Calculations on a potassium substitutional on barium in Ba$_{3}$Sn$_{2}$S$_{7}$ in P2$_{1}$/c with derived from HSE06, and from the study of a defect (r²SCAN+rVV10, against HSE06's band edges, with one trapped carrier's self-interaction removed) yield a distance of the dopant's acceptor level from the nearer band edge of 0.75 eV. With derived from HSE06 and from a hydrogen-like model (on r²SCAN's band mass), we obtain for a lithium substitutional on beryllium in zincblende beryllium telluride a distance of the dopant's acceptor level from the nearer band edge of 0.13 eV. Calculations on a scandium substitutional on zirconium in monoclinic zirconium oxide with derived from HSE06, and from the study of a defect (r²SCAN, against HSE06's band edges) yield a distance of the dopant's acceptor level from the nearer band edge of 0.88 eV. With derived from HSE06, and from the study of a defect (r²SCAN, against HSE06's band edges), we obtain for a beryllium substitutional on aluminum in YAl$_{3}$N$_{4}$ in Cm a distance of the dopant's acceptor level from the nearer band edge of 1.18 eV. Calculations on Be on Al's site in GaAl2P3 in Cc with derived from HSE06 and from a hydrogen-like model (on r²SCAN's band mass) yield a distance of the dopant's acceptor level from the nearer band edge of 0.08 eV. With derived from HSE06, and from the study of a defect (r²SCAN, against HSE06's band edges), we obtain for a potassium substitutional on barium in Ba$_{2}$ErBiO$_{6}$ in C2/m (remark: 4f levels left out) a distance of the dopant's acceptor level from the nearer band edge of 0.69 eV. Calculations on a zinc substitutional on gallium in Ag$_{2}$Ga$_{2}$SeS$_{3}$ in C2 with derived from HSE06, and from the study of a defect (r²SCAN, against HSE06's band edges) yield a distance of the dopant's acceptor level from the nearer band edge of 0.11 eV. Calculations on a lithium substitutional on zinc in MgZn$_{7}$O$_{8}$ in P3m1 with derived from HSE06, and from the study of a defect (r²SCAN, against HSE06's band edges, with one trapped carrier's self-interaction removed) yield a distance of the dopant's acceptor level from the nearer band edge of 0.49 eV. Calculations on a boron substitutional on silicon in SiSeS in P2$_{1}$/c with derived from HSE06, and from the study of a defect (r²SCAN+rVV10, against HSE06's band edges) yield a distance of the dopant's acceptor level from the nearer band edge of 1.02 eV. With derived from HSE06, and from the study of a defect (r²SCAN, against HSE06's band edges), we obtain for a lead substitutional on bismuth in sillenite-type bismuth silicon oxide a distance of the dopant's acceptor level from the nearer band edge of 0.90 eV. With derived from HSE06, and from the study of a defect (r²SCAN, against HSE06's band edges), we obtain for a magnesium substitutional on scandium in Sr$_{2}$Sc$_{2}$O$_{5}$ in C2/m a distance of the dopant's acceptor level from the nearer band edge of 1.06 eV. With derived from HSE06, and from the study of a defect (r²SCAN, against HSE06's band edges, with one trapped carrier's self-interaction removed), we obtain for Pb on Bi's site in Bi2(SeO3)2(SeO4) in C2/c a distance of the dopant's acceptor level from the nearer band edge of 1.22 eV.